Simulation summary

1. Cs₂CeW₃O₁₂ in R3̄m: r²SCAN average Cs Bader charge 0.92 e, average Ce Bader charge 2.44 e, average W Bader charge 3.19 e, average O Bader charge -1.16 e
2. Mg2SnS4 in P4122: r²SCAN band gap pressure coefficient 9.1 meV/GPa, computed volume deformation potential of the band gap a_V -0.62 eV, computed logarithmic volume derivative of the minimum direct bandgap -0.99 eV, hydrostatic bulk modulus 68.5 GPa
3. YbRu2Al10 in Cmcm, 99Ru Mössbauer spectrum: r²SCAN Ru IS vs. Ru metal -0.32 mm/s, eQV_zz(Ru) 0.22 mm/s, V_zz(Ru) 2.89 ×10²¹ V/m², electric field gradient asymmetry η at the ruthenium nucleus 0.47
4. La₂Pd₃PtAs₄ in P4̄m2: r²SCAN E_form -1.0 eV per atom
5. NbVPd2 in P4/mmm: r²SCAN average Nb Bader charge 0.89 e, average V Bader charge 0.99 e, average Pd Bader charge -0.94 e
6. CsAuPSe₂S in C2/m: r2SCAN+rVV10 B/G 1.98, longitudinal sound velocity v_L 2.40 km s⁻¹, shear wave velocity 1.32 km s⁻¹, average sound velocity 1.47 km s⁻¹, Debye temp. 143 K, minimal lattice thermal conductivity (k_min) 0.30 W m⁻¹ K⁻¹
7. FeB₂ (iron diboride) in Pnma: r2SCAN shifted to the HSE06 gap zero-frequency electronic refractive index 4.87, electronic dielectric constant 23.7, real part of the complex refractive index at 589 nm 6.92, Δn(λ → ∞) 0.391, birefringence at a wavelength of 589 nm 2.890, direct absorption onset at α = 1 μm⁻¹ 1.40 eV
8. Ba₂Ag₆Ga₃ in P6̄2m: r²SCAN Ba 5d contribution to N(E_F) in states per eV per Ba atom 0.86, Ag 4d contribution to N(E_F) in states per eV per Ag atom 0.069, Ga 4s contribution to N(E_F) in states per eV per Ga atom 0.052, Ga 4p contribution to N(E_F) in states per eV per Ga atom 1.23
9. La2Au4InSi3 in P-4m2: r²SCAN ε_2 at 0.5 eV excluding the intraband (Drude) term 43, ε_2 at 0.75 eV excluding the intraband (Drude) term 27, ε_2 at 1 eV excluding the intraband (Drude) term 18, ε_2 at 1.25 eV excluding the intraband (Drude) term 15, ε_2 at 1.5 eV excluding the intraband (Drude) term 18, ε_2 at 2 eV excluding the intraband (Drude) term 22
10. LaInAl₃ in Imma: r²SCAN La 5d contribution to N(E_F) in states per eV per La atom 0.39, La 4f contribution to N(E_F) in states per eV per La atom 0.12, In 5s contribution to N(E_F) in states per eV per In atom 0.057, In 5p contribution to N(E_F) in states per eV per In atom 0.28, Al 3p contribution to N(E_F) in states per eV per Al atom 0.20
11. NaCa₂CeO₄ in I4/mmm: HSE computed electronic band gap 2.5 eV
12. Ti2VPdN in P4/mmm: r²SCAN mean atoms-in-molecules (AIM) basin volume for Ti 9.9 Å³, mean atoms-in-molecules (AIM) basin volume for V 11.2 Å³, mean atoms-in-molecules (AIM) basin volume for Pd 24.6 Å³, mean atoms-in-molecules (AIM) basin volume for N 10.7 Å³
13. Au2AgIn in Pmmn: r²SCAN L* 87, CIE a* 1, b* value 0.00, C*_ab 1
14. MgIn₃Bi₂ in I4₁/amd: r2SCAN+rVV10 average Mg Bader charge 1.48 e, average In Bader charge 0.06 e, average Bi Bader charge -0.83 e
15. MgSb₂F₁₂ (magnesium hexafluoroantimonate) in P1̄: r2SCAN+rVV10 elastic constant C45 -0.1 GPa, elastic constant C46 -1.9 GPa, elastic constant C56 -5.4 GPa
16. CuPO3F in P-1: r²SCAN average Cu Bader charge 1.33 e, average P Bader charge 3.90 e, average O Bader charge -1.47 e, average F Bader charge -0.83 e